{"formula": "SrSbSeIF", "sg": "P4/nmm", "xc": "r2SCAN", "smallest principal value of ħω_p [eV]": 0.01, "solar absorptance of a flat surface [%]": 37, "plasmonic FOM (−Re ε/Im ε) at 1064 nm": 3.95, "reflectivity at 1064 nm [%]": 72, "reflectance difference between polarizations at 1064 nm [points]": 68}
{"formula": "SnSO4", "sg": "No. 62", "xc": "r2SCAN", "calculated energy gap [eV]": 4.71}
{"formula": "SbBr3", "sg": "No. 167", "xc": "r²SCAN+rVV10", "ΔH_f [eV atom⁻¹]": -0.61, "lab value": "SbBr3 (phase not stated): formation enthalpy = -260 kJ/mol (298 K)"}
{"formula": "BaSn2O5", "sg": "Cmmm", "xc": "HSE06", "calculated E_g^dir [eV]": 2.87, "mass per unit volume [g/cm³]": 6.94, "formation energy ΔE_cp relative to the most competing phases [meV/atom]": 114}